| Compound | Symmetry | Functional | Result |
|---|---|---|---|
| scheelite-type RuKO4 | - | r2SCAN | electron effective mass in the ab plane 4.0 mₑ |
| Cd2CaKF8 | Pmmm | r2SCAN | electron effective mass along [010] 1.3 mₑ; me* along a 3.1 mₑ |
| Ca2AsP | P-6m2 | r2SCAN+rVV10 | electron effective mass in the ab plane 0.57 mₑ; c-axis electron effective mass 0.23 mₑ |
| ZnMgS2 | P3m1 | r2SCAN | electron effective mass in the ab plane 0.21 mₑ; c-axis electron effective mass 0.29 mₑ |
| CoSmO3 | Pnma | r2SCAN+U | c-axis electron effective mass 0.95 mₑ; me* along a 1.0 mₑ; electron effective mass along [010] 1.7 mₑ |
| C19H17ClO | P21 | r2SCAN+rVV10 | electron effective mass along [010] 14 mₑ; electron mass 13° off the c-axis 25 mₑ; CB effective mass me* at 13° from the a* direction 43 mₑ |
| Lu2Te3 | Fddd | r2SCAN+rVV10 | me* along a 0.29 mₑ; c-axis electron effective mass 0.30 mₑ; electron effective mass along [010] 0.36 mₑ |
| RhCoRbCl6 | C2 | r2SCAN+U+rVV10 | electron effective mass along [101] 8.7 mₑ; electron m* at 11° relative to [10−1] 9.4 mₑ; electron effective mass along [010] 12 mₑ |
| BeRb2SiO4 | Fddd | r2SCAN | electron effective mass along [010] 0.42 mₑ; me* along a 0.47 mₑ; c-axis electron effective mass 0.47 mₑ |
| MnV3P6O24 | P1 | r2SCAN+U | electron m* at 14° relative to [1−1−1] 2.1 mₑ; electron m* at 17° relative to [11−1] 3.8 mₑ; electron m* at 6° relative to [1−11] 9.3 mₑ |
| Ba3Ca2Si2N6 | C2/c | r2SCAN | electron mass 25° off the c-axis 0.49 mₑ; CB effective mass me* at 25° from the a* direction 0.57 mₑ; electron effective mass along [010] 0.97 mₑ |
| TlBS3 | P21/c | r2SCAN | CB effective mass me* at 6° from the a* direction 1.1 mₑ; me* perpendicular to that axis 0.49 mₑ |
| NiInGaF6 | P312 | r2SCAN+U | electron effective mass in the ab plane 4.5 mₑ; c-axis electron effective mass 3.6 mₑ |
| Ba3Sr3Mo2N8 | P212121 | r2SCAN | me* along a 0.74 mₑ; electron effective mass along [010] 1.1 mₑ; c-axis electron effective mass 4.6 mₑ |
| C10H18P2Sn | C2/c | r2SCAN+rVV10 | electron effective mass along [010] 0.40 mₑ; c-axis electron effective mass 0.69 mₑ; conduction-band effective mass along the bc-plane normal 6.6 mₑ |
| NaYB4H16 | Cmcm | r2SCAN | me* along a 0.99 mₑ; electron effective mass along [010] 1.0 mₑ; c-axis electron effective mass 3.5 mₑ |